Simulation summary

Si3N4 (P63/m, No. 176), β-Si3N4 structure, (11-20)[0001] shear, other stress components relaxed / r²SCAN (remark: on a k-mesh that may miss the band edges) / calculated energy gap E_g at a shearing strain of 17.5%: 4.57 eV / calculated energy gap E_g at a shearing strain of 21%: 4.38 eV / calculated energy gap E_g at a shearing strain of 24.5%: 4.05 eV / calculated energy gap E_g at a shearing strain of 26.2%: 3.88 eV / calculated energy gap E_g at a shearing strain of 28%: 3.69 eV
amorphous In-Ga-O (In:Ga = 1:2) containing one interstitial O2 molecule, sites beside voids, averaged / HSE06 (remark: a learned potential made the glass; not checked against measurements, and a related check on crystals missed) / effective correlation energy U: 0.33 eV
Si0.5Ge0.5(100)(2×1) at 1 ML H coverage (one H on each dimer atom), tetrakis(dimethylamido)hafnium adsorbed, slab cell with a surface area of 1.22 nm² / transition-state theory on ωB97M-V//r2SCAN+rVV10 (remark: not checked against measurements; one random arrangement of the alloy) / base-10 logarithm of the rate constant for desorption of the intact molecule in s⁻¹ at 150 °C: 10.5 / base-10 logarithm of the rate constant for desorption of the intact molecule in s⁻¹ at 250 °C: 12.1
Ir (Fm-3m), free-standing 1.09 nm thick (110) film, 8 atomic layers, with 9.5 Cl atoms/nm² adsorbed in an ordered layer on the top face / r²SCAN (remark: magnetic here, unlike the bulk, perhaps spuriously) / vertical distance of chlorine above the slab's uppermost atom: 2.24 Å / smallest Cl adatom–Ir nearest-neighbour separation: 2.24 Å / shortest distance from adsorbed Cl to Cl: 2.72 Å